Compound  Space group  System  Functional  Result
monoclinic Sr₂Pb₃O₈  C2/m  element: O  r2SCAN meta-GGA  surface V_O formation energy 0.96 eV
rhombohedral CsNi₃In₄  R3̄m  -  r2SCAN+rVV10  cell volume per atom 23.1 Å³ per atom
rhombohedral Sb₉Te₄  R3̄m  (0001) surface plane  r2SCAN+D4  specific surface energy 0.21 J m⁻²
rhombohedral Co₃ZnGe₄  R3̄m  -  r2SCAN meta-GGA  E_f 0.00 eV atom⁻¹